DFT results

When Mg2AuCu3 (R-3m) is calculated with EAM (force field), the lowest optical phonon at the zone centre (negative if imaginary) is 37.80 cm⁻¹.
When AlInSb<sub>2</sub> (P-4m2) (P = 2 GPa) is calculated with LDA, the lowest optical phonon at the zone centre (negative if imaginary) is 43.02 cm⁻¹.
We ran r²SCAN on CdH<sub>2</sub>Li (P4/mmm) (P = 5 GPa) and found that its density of states within about 0.2 eV of the Fermi level is 0.155 states/eV per atom and its mean Fermi velocity is 9.542 10⁵ m/s.
We ran r²SCAN on K<sub>4</sub>P<sub>2</sub>Zn (C222<sub>1</sub>) ((001) biaxial strain, ε = +4.5%) and found that its mean electron mass is 0.27 m_e.
In the lab, SnO2 (P42/mnm) shows a band gap of 3.5 eV (n-type electrode). When tin dioxide (SnO<sub>2</sub>) (P4<sub>2</sub>/nmc) is calculated with r²SCAN, the calculated band gap is 1.7 eV.
We ran GW (G₀W₀@PBE) on GaAl2BN4 (P3m1) and found that its calculated band gap is 4.7 eV.
We ran HSE06@PBE on Mg<sub>3</sub>S<sub>2</sub>Se<sub>2</sub>Zn (I4/mmm) (+0.75% uniaxial deformation along [100]) and found that its calculated band gap is 1.0 eV.
We ran GGA-PBE on FeNiO<sub>4</sub>Zn (Imma) ((100) biaxial strain, ε = -1%) and found that its density of states within about 0.4 eV of the Fermi level is 0.449 states/eV per atom, its largest spin moment on one atom is 1.281 μB, its energy relative to the unstrained cell is 1.726 meV/atom and its mean in-plane stress, positive in tension is -2.683 GPa.